Simulation summary

Q: What does PBE give for In2V2O3S3 in C2 (spins alternating (100) planes)?
A: The calculated electronic band gap is 0.00 eV.

Task: estimate the HSE06 result for cubic lead titanate (started as Pm-3m).
Answer: calculated electronic band gap 2.72 eV

Task: estimate the GLLB-SC result for PbSi₇C₈ in #156.
Answer: calculated electronic band gap 0.65 eV

Q: What does HSE03 give for tetragonal BaO2 in I4/mmm?
A: The calculated electronic band gap is 3.61 eV.